In4Te2SeS (Cm) (-1.5% biaxial strain in the (100) plane) was studied in HSE06@PBE, where its calculated band-gap energy equals 0.77 eV.

Within DFT-PBEsol, a 2D slab of ordered Mg0.5Cd0.5I1.25Cl0.75 (+2% biaxial strain in its plane) is found to have a calculated band-gap energy of 2.23 eV.

monoclinic ZnSiO3 (C2/m) (-0.75% uniaxial strain along [010]) was studied in AM05, where its effective mass of electrons equals 0.34 m0.

Within DFT-PBEsol, tetragonal NaLaTi2O6 (I-42m) (+2.4% biaxial strain in the (001) plane) is found to have a mean atomic volume of 11.8 Å3/atom.

Within WC, tetragonal FeNi (P4/mmm) (on the lattice of FePt) is found to have a D(E) averaged from about 0.2 eV below to about 0.2 eV above E_F of 0.866 states/eV per atom, a spin polarization ratio near the Fermi energy of -56.15 % and a largest local spin magnetic moment μ_spin of 2.866 Bohr magnetons. In the lab, unstrained Fe0.5Ni0.5 (alloy, Fm-3m) shows an ordered moment of 2.54 μB (single crystal, for Fe, 300 K, disordered, neutron scattering).

rhombohedral BiAlO3 (R-3) (at 4.5 GPa) was studied in DFT-PBEsol (remark: doubtful), where its lattice parameter c equals 17.47 Å.

Within HSE06@PBE, orthorhombic MgInAlO4 (Imma) (+2% uniaxial strain along [001]) is found to have a calculated band-gap energy of 4.29 eV.

tetragonal YPbPS (P4/mmm) (-3% biaxial strain in the (001) plane) was studied in DFT-PBE, where its total energy per atom referenced to zero strain equals 29.71 meV atom⁻¹ and its mean in-plane normal stress in the tension-positive convention equals -6.867 GPa.